Computed values

Crystal; Case; Theory; Remark; Result
adsorbate-free rutile-type SnO₂(110); ordered monolayer of the carboxylic acid C13H10O2 (R-COOH → RCOO* + H*, R = biphenyl-4-yl, H* on a surface anion); BEEF-vdW on rev-vdW-DF2 geometries; "not checked against measurements; sensitive to the slab's thickness; a small difference, which magnifies errors"; reaction energy per added molecule (on going from 2.33 to 3.11 per nm², negative if favourable) -2.0 eV
clean Pt(111); ordered monolayer of the sulfonic acid C10H5F17O3S (R-SO3H → RSO3* + ½ H2, R = 1H,1H,2H,2H-perfluorodecyl); optB88-vdW on rev-vdW-DF2 geometries; "not checked against measurements; a small difference, which magnifies errors; at one density or more, includes a rearrangement of the surface"; reaction energy per added molecule (on going from 3.00 to 3.75 per nm², negative if favourable) -2.3 eV
clean TiN(100) surface; ordered monolayer of the alkyne C20H38 (R-C≡CH → RCC* + ½ H2, R = octadecyl); BEEF-vdW on rev-vdW-DF2 geometries; "not checked against measurements; a small difference, which magnifies errors"; "reaction energy per added molecule (on going from 3.20 to 3.74 per nm², negative if favourable) -1.7 eV; reaction energy per added molecule (on going from 3.74 to 4.48 per nm², negative if favourable) -2.6 eV"
bare RuAl(110); ordered monolayer of the thiol C2H6S (R-SH → RS* + ½ H2, R = ethyl); optB88-vdW on rev-vdW-DF2 geometries; "not checked against measurements; r2SCAN+rVV10's magnetism here may be an artefact; a small difference, which magnifies errors"; "reaction energy per added molecule (on going from 3.19 to 3.99 per nm², negative if favourable) -2.5 eV; reaction energy per added molecule (on going from 3.99 to 5.32 per nm², negative if favourable) -1.7 eV"
clean GaN(10-10) surface; ordered monolayer of the phosphonic acid C6H6F9O3P (R-PO(OH)2 → RPO3H* + H*, R = 1H,1H,2H,2H-perfluorohexyl, H* on a surface anion); BEEF-vdW on rev-vdW-DF2 geometries; "not checked against measurements; a small difference, which magnifies errors; at one density or more, protons moved, so the layer isn't quite the equation's product"; "reaction energy per added molecule (on going from 2.03 to 2.43 per nm², negative if favourable) -4.6 eV; reaction energy per added molecule (on going from 2.43 to 3.04 per nm², negative if favourable) -5.9 eV"
bare tetragonal SrTiO3(001), TiO2-ended; ordered monolayer of the alcohol C8H18O (R-OH → RO* + H*, R = octyl, H* on a surface anion); optB88-vdW on rev-vdW-DF2 geometries; "not checked against measurements; a small difference, which magnifies errors"; reaction energy per added molecule (on going from 3.30 to 4.95 per nm², negative if favourable) -1.9 eV
adsorbate-free rutile-type TiO₂(110); ordered monolayer of the carboxylic acid C7H5F9O2 (R-COOH → RCOO* + H*, R = 1H,1H,2H,2H-perfluorohexyl, H* on a surface anion); r2SCAN+rVV10 on rev-vdW-DF2 geometries; "not checked against measurements; sensitive to the slab's thickness; a small difference, which magnifies errors"; reaction energy per added molecule (on going from 2.09 to 2.61 per nm², negative if favourable) -2.2 eV
bare Al(111); ordered monolayer of the thiol C12H23F3S (R-SH → RS* + ½ H2, R = 12,12,12-trifluorododecyl); optB88-vdW on rev-vdW-DF2 geometries; "not checked against measurements; a thicker slab binds a little more weakly; a small difference, which magnifies errors"; "reaction energy per added molecule (on going from 3.63 to 4.15 per nm², negative if favourable) -2.2 eV; reaction energy per added molecule (on going from 4.15 to 4.84 per nm², negative if favourable) -2.1 eV"
clean Ta(110); ordered monolayer of the carboxylic acid C8H8O2 (R-COOH → RCOO* + ½ H2, R = benzyl); rev-vdW-DF2; "not checked against measurements; a small difference, which magnifies errors; at one density or more, a carboxylate has bent over, and binds through its carbon too"; "reaction energy per added molecule (on going from 3.72 to 4.35 per nm², negative if favourable) -2.2 eV; reaction energy per added molecule (on going from 4.35 to 5.21 per nm², negative if favourable) -1.1 eV"
bare monoclinic HfO2(001); ordered monolayer of the thiol C11H22S (R-SH → RS* + H*, R = undec-10-enyl, H* on a surface anion); r2SCAN+rVV10 on rev-vdW-DF2 geometries; "not checked against measurements; the surface may rebuild to a lower form; a small difference, which magnifies errors; at one density or more, includes a rearrangement of the surface"; reaction energy per added molecule (on going from 2.53 to 3.79 per nm², negative if favourable) -2.6 eV
clean Co(0001); ordered monolayer of the alcohol C18H38O (R-OH → RO* + ½ H2, R = octadecyl); rev-vdW-DF2; "not checked against measurements; a small difference, which magnifies errors"; "reaction energy per added molecule (on going from 3.81 to 4.76 per nm², negative if favourable) -2.1 eV; reaction energy per added molecule (on going from 4.76 to 5.44 per nm², negative if favourable) -1.1 eV"